DFT results

| compound | symmetry | system | method | remark | result |
|---|---|---|---|---|---|
| 3C-SiC | F-43m | B on C's site, in its lowest form at each charge | DFT (r2SCAN) | the spin is unsure; not checked against measurements | lowest principal elastic dipole moment at charge +1 and EF = Ev (positive sign: defect expands the lattice) 3.9 eV; intermediate principal value of the force dipole tensor (elastic dipole, positive for dilation of the crystal) in the +1 charge state, EF at the valence band top 3.9 eV; maximum principal elastic dipole, charge +1, EF − E_VBM = 0 (positive for expansion) 12.3 eV |
| V | Im-3m | O_i migration | RPBE + harmonic transition-state theory on rescaled r2SCAN geometries and vibrations | the same calculation in r2SCAN missed its lab check on diffusivities; run without spin, though r2SCAN would give the crystal moments | log₁₀ D (D in m²/s) at 100 °C -21.8; log₁₀ D (D in m²/s) at 400 °C -15.1; log₁₀ D (D in m²/s) at 800 °C -12.0; effective activation energy of diffusivity, −kB d(ln D)/d(1/T), at 400 °C 1.11 eV; log10 of the diffusion pre-exponential factor D0 (m²/s) at 400 °C -6.7 |
| Y-substituted Al0.67Sc0.33N in the zinc blende structure, with an Y cation site fraction of 16.7% | - | stress-free, Al24Sc16Y8N48 SQS supercell, one configuration | r2SCAN+rVV10 | - | ECN of N 3.7; d_mean(N), bond length 2.001 angstrom |
| gas-phase reaction TiCpH(NMe2)2 → TiCp(NMe2) + HNMe2 | - | - | CCSD(T)//PBE0-D3(BJ) | not checked against measurements | reaction enthalpy ΔHr at T = 298 K 224.7 kJ/mol |